First-principles data

| Crystal | Space group | Functional | Result |
|---|---|---|---|
| CsKMo3O10 | P-1 | DFT-r2SCAN | elastic constant C45 -2.7 GPa; elastic constant C46 0.5 GPa; elastic constant C56 -2.0 GPa |
| K2FeNpO6 | Fm-3m | r2SCAN+U | average volume per atom 13 Å³/atom |
| Pd3Pt3Al2 | Pmmm | DFT-r2SCAN | interband part of Im ε(ω) at a photon energy of 0.5 eV 33; interband part of Im ε(ω) at a photon energy of 0.75 eV 32; interband part of Im ε(ω) at a photon energy of 1 eV 30; interband part of Im ε(ω) at a photon energy of 1.25 eV 23; interband part of Im ε(ω) at a photon energy of 1.5 eV 26; interband part of Im ε(ω) at a photon energy of 2 eV 35 |
| MgNiSnO4 | Imma | r2SCAN+U | Ni-site μ_spin magnitude (incl. SOC) 1.70 Bohr magnetons |
| Yb2ScSbO6 | P21/c | DFT-r2SCAN | bare conduction-electron plasma energy E_p 0.46 eV; lowest bare plasma energy over all polarisations 0.39 eV; lowest bulk plasmon energy 1.03 eV; optical transparency window width ΔE above the plasmon 0.00 eV; opaque-surface solar absorptance α_sol 81 %; fraction of daylight transmitted by a 10-nm-thick film 91 % |
| Sr2PdBr | P21/m | r2SCAN+rVV10 | ρλ along the worst axis 75.6 ×10⁻¹⁶ Ω m² |
| NbMn2B4 | Immm | DFT-r2SCAN | interband part of Im ε(ω) at a photon energy of 3 eV 14; interband part of Im ε(ω) at a photon energy of 5 eV 10 |
| ordered Sc3In0.5Al0.5 | P4/mmm | DFT-r2SCAN | λ at the reflectance dip 400 nm; reflectivity at the bottom of the spectral dip 37 % |